When Heusler AlTaCo2 is calculated with PBE, the density is 10.24 g/cm^3, the E_compound − E_competing phases is -49 meV per atom, the E_coh is 5.88 eV atom⁻¹ and the DOS at the Fermi level is 0.23 per eV per atom.